Calculated properties

Ba4SrAu4 (C2/m) / r2SCAN meta-GGA / interband contribution to ε_2 at 0.5 eV 48 / interband contribution to ε_2 at 0.75 eV 29 / interband contribution to ε_2 at 1 eV 26 / interband contribution to ε_2 at 1.25 eV 22 / interband contribution to ε_2 at 1.5 eV 17 / interband contribution to ε_2 at 2 eV 8.2
CoTiC (P-62m) / r2SCAN meta-GGA / average QTAIM charge of Ti 1.56 e / average QTAIM charge of Co 0.01 e / average QTAIM charge of C -1.57 e
GaCu4Pd (P-3m1) / r2SCAN meta-GGA / 450 nm reflectance 50 % / 550 nm reflectance 64 % / 633 nm reflectance 72 % / 650 nm reflectance 74 %
Fe3TiSn2P6O24 (R3) / r²SCAN+U / C15 -3.3 GPa
CsAsH (C2/m) / r²SCAN+rVV10 / convex hull distance ΔE_hull 7 meV atom⁻¹ / cohesive energy E_c 2.49 eV/atom / theoretical density 4.18 g/cm3
HgCs3F6 (P21/c) / HSE06 hybrid DFT / computed E_g 1.53 eV
HoRbCs2Cl6 (P21/c) / r²SCAN+rVV10 / energy offset between the first and second valence bands 0.00 eV
Y6Si2BiSe3 (C2/m) / r²SCAN+rVV10 / L* 65 / redness (a*) 3 / yellowness (b*) 0.00 / C* value in CIELAB color space 3
SrP (P-62m) / r²SCAN+rVV10 / m_h* (ab plane) 0.90 m_e / hole effective mass along c 0.44 m_e
C14H14MnN2O5S2 (C2/c) / r²SCAN+rVV10 / C11 38.5 GPa / C12 9.5 GPa / C13 17.1 GPa / C22 33.5 GPa / C23 12.5 GPa / C33 22.3 GPa
BiTm2Na3S6 (C2/m) / r2SCAN meta-GGA / average QTAIM charge of Na 0.87 e / average QTAIM charge of Tm 1.98 e / average QTAIM charge of Bi 1.40 e / average QTAIM charge of S -1.33 e
SnHg2Cs3Br9 (P-3m1) / r²SCAN+rVV10 / average QTAIM charge of Cs 0.87 e / average QTAIM charge of Hg 0.69 e / average QTAIM charge of Sn 1.27 e / average QTAIM charge of Br -0.59 e
Ga3Rh2Y (Cmcm) / r2SCAN meta-GGA / shortest Rh–Ga bond length 2.46 Å / shortest Y–Ga bond length 2.98 Å
Hf5Mn4Pt (P4/mmm) / r2SCAN meta-GGA / shortest Hf–Mn bond length 2.71 Å / shortest Hf–Pt bond length 2.84 Å
FeLa2Ge3 (Fmmm) / r2SCAN meta-GGA / average volume per atom 23.0 Å3/atom
Sn2GeS4 (P21/m) / r²SCAN+rVV10 / average QTAIM charge of Sn 1.10 e / average QTAIM charge of Ge 1.40 e / average QTAIM charge of S -0.90 e